First-principles data

Task: estimate the DFT (PBEsol) result for Na₂ThN₂ (P3̄, No. 147) (under an applied pressure of 6 GPa).
Answer: effective mass of electrons 0.83 m₀